At the HSE06 hybrid DFT level, interstitial F in amorphous In-Ga-Zn oxide (In:Ga:Zn = 4:2:3) (mean over sites) (remark: a learned potential made the glass; not checked against measurements; a lower hop is often missed; one hop doesn't show how mobile it is) shows a lowest single-hop barrier (charge -1, F moves to another place) of 1.36 eV.
According to HSE06 hybrid DFT, a defect pair of Y at the Al position and B at the Al position in AlN (charge -1, spin 1/2, about Cs symmetry, nucleus: Al with 4 N at 1.85 to 1.90 Å, 4.6 Å from the atom with the most spin) has a quadrupole coupling eQVzz/h of ²⁷Al of 2.45 MHz, a field-gradient asymmetry η of 0.53, a net spin on the atom (in its Voronoi cell) of 0.007 electrons, a net s spin on the atom (in its PAW sphere) of 0.001 electrons, a net p spin on the atom (in its PAW sphere) of 0.002 electrons and a net d spin on the atom (in its PAW sphere) of 0.001 electrons.
According to r²SCAN+rVV10, a free-standing (201) slab of antipolar orthorhombic (Pbca) Hf₀.₅Zr₀.₅O₂ with 12 cation layers (clean slab, Hf and Zr on alternating planes, indexed to a 10.0 × 5.2 × 5.1 Å bulk cell) (remark: not checked against measurements) has a mean cation Bader charge in cation layer 1 (counted from the surface, mean of both faces) of 2.59 e, a mean cation Bader charge in cation layer 2 (counted from the surface, mean of both faces) of 2.66 e, a mean cation Bader charge in cation layer 3 (counted from the surface, mean of both faces) of 2.66 e, a mean cation Bader charge in cation layer 4 (counted from the surface, mean of both faces) of 2.67 e, a mean cation Bader charge in cation layer 5 (counted from the surface, mean of both faces) of 2.67 e and a mean cation Bader charge in cation layer 6 (counted from the surface, mean of both faces) of 2.67 e.
At the HISS level, a Ge dangling bond (backed by three Ge) near the interface of HfO2 on Ge(001) (0.7 Å into the Ge from interface 2, the lower (001) face of Ge against HfO2, total charge 0, reaction: among the atoms of Ge• + HCl, a step that breaks Ge-Ge, Hf-O and O-H and forms Ge-H and Hf-Cl) (remark: one path at one site in one model; an end point may not be fully relaxed; not checked against measurements) shows an energy of the initial state relative to the neutral dangling bond alone and HCl in the gas of -1.37 eV.
At the PBE0-D3(BJ)/SMD//B3LYP-D4 with 12 explicit outer waters level, the aqueous equilibrium [HfF3(OH)(H2O)2] + HF + H2O ⇌ [HfF4(H2O)4] (remark: not checked against measurements, and ωB97M-V/SMD's mean absolute error on binding constants is 2.5 log units) shows a log10 of the equilibrium constant at 25 °C of 0.5.
At the r²SCAN+rVV10 level, a C atom (in C10H10Ni; bonded to H, 2 C and Ni; one of 8 alike) of reacted NiCp2 (turned into C11H13Ni (with CH3 from the slab, on Si)) on α-cristobalite SiO₂(101) slab terminated by 2.4 Me3SiO and 2.4 OH groups per nm² of surface (0.61 nm⁻² coverage) (remark: one of several forms of this termination; other products may be lower) shows a bond length C-H of 1.08 Å, a shortest bond length C-C of 1.42 Å, a longest bond length C-C of 1.43 Å, a bond length C-Ni of 2.07 Å and a height above the adsorbate-free surface's top heavy atom of -0.4 Å.
At the r²SCAN on r²SCAN+rVV10 geometries level, an O atom (bonded to Mo) of intact adsorbed MoO2Cl2 on clean In₀.₅Ga₀.₅As(110) (0.69 nm⁻² coverage) (remark: the alloy is an ordered stand-in; less sure, as electrons probably drifted into a level that the hole pulls down) shows a Bader charge of O (with the core hole, counting its charge) of -0.53 e and an adsorbate's gain of Bader electrons with the core hole (which overstates the charge transfer) of 0.59.
At the r²SCAN+rVV10 level, the reaction C5H5* → C5H4* + H* (ligand's decomposition on a metal; following CpH → C5H5* + H) on adsorbate-free Ta(110) (1.23 nm² surface cell) shows a C-H distance at the transition state (a bond that the reaction breaks) of 1.48 Å and a lower bound on the transition state's imaginary frequency of 1265 cm-1.
According to RPBE//rev-vdW-DF2, the reaction MoCp(CO)2(NO)* → MoCp(CO)(NO)* + CO* on Mo(110) precovered with 4.6 NH per nm² (surface cell area 1.75 nm²) (remark: an adsorbed state may be short-lived) has an activation barrier from the adsorbed reactant of 0.45 eV.
According to DFT (PBEsol), the band of the bend of OH bonded to In and Zn (the higher in wavenumber of 2 such; one mode per cell) at the reacting site after the step O-H* + O-AlMe2* → (O)2AlMe* + CH4 (earlier: AlMe3 monomer binds at O-H and loses Me as CH4) on amorphous InGaZnO₄ with a surface OH density of 6.9 nm⁻² (cell area 1.2 nm²) (remark: such values missed their lab check in r2SCAN+rVV10; one small patch, and a learned potential made the glass; another conformer than in r2SCAN+rVV10; the product may have lower forms) has a harmonic wavenumber of 928 cm-1.
According to TASK, extra O atom at an interstitial site near the amorphous Al₂O₃/amorphous In₃GaZn₂O₈ interface (3.6 Å into the amorphous Al2O3 from interface 1, bonded to 1 Al + 1 In + 1 O at charge +1, bonded to 3 Al at charge -2) (remark: one site in one model; a metastable level in HSE06; the glass itself may hold the carrier; not converged with the cell's size; the same calculation in HSE06 missed its lab check) has a transition level above valence band of amorphous In3GaZn2O8 (0/-1) of 0.64 eV and a transition level above valence band of amorphous In3GaZn2O8 (-1/-2) of 0.83 eV.
At the r²SCAN+rVV10 level, the reaction Ge-S + HBr → Ge-Br + H-S of one molecule with one Ge-S bond in GeS₂ (amorphous) (attack at the Ge of one GeS4 unit, 2.21 Å bond taken as typical, leaving S shared by 2 Ge with a bridging angle of 98°) (remark: barely checked against measurements; a learned potential made the glass; probably about 0.2 eV too low, to judge by coupled cluster on molecules; leaves out any barrier to the bond's final parting) shows a transition-state energy (relative to the free gas and the empty glass) of 1.10 eV and an activation barrier (from the molecule's lowest state beside the bond) of 0.70 eV.
At the RPBE level, O on Se's site next to a vacancy of W in 2H-WSe2 in P63/mmc (2H polytype, at the measured lattice, charge -1, Cs symmetry) (remark: the ground state's spin is unsure) shows a mean distance from O to 2 W neighbours (for the defect's O) of 1.970 Å.
According to r2SCAN meta-GGA, an O atom (bonded to 1 In and 3 Zn; 2.76 Å from the defect) at an O vacancy holding one H (charge +1; as H on metal; the missing O was bonded to 2 In and 2 Zn; nearest metals Zn at 1.9 Å, In at 2.1 Å, In at 2.2 Å, Zn at 2.7 Å and Zn at 3.4 Å) in amorphous In-Zn-O with In:Zn = 1:2 (remark: such values missed their lab check; a learned potential made the glass; includes a lasting rearrangement of the glass; the sign means little, as η is near 1) has a quadrupole coupling C_Q of ¹⁷O of -1.50 MHz and a field-gradient asymmetry η of 0.94.
According to HSE06 on r²SCAN geometries, an O atom (bonded to 4 In; 2.75 Å from the defect) at an O vacancy holding one H (charge +1; as H on metal; the missing O was bonded to 3 In; nearest metals In at 2.1 Å, In at 2.2 Å, In at 2.3 Å, In at 3.1 Å and In at 3.2 Å) in a-In₂O₃ (remark: such values missed their lab check; a learned potential made the glass) has a quadrupole coupling C_Q of ¹⁷O of -2.45 MHz.
According to r2SCAN meta-GGA, an O atom (bonded to 3 Ga at 1.90 to 1.95 Å) in amorphous In-Ga-O with In:Ga = 1:5 (quenched structure 3, no defects) (remark: such values missed their lab check; a learned potential made the glass) has a quadrupole coupling C_Q of ¹⁷O of 6.60 MHz and a field-gradient asymmetry η of 0.10.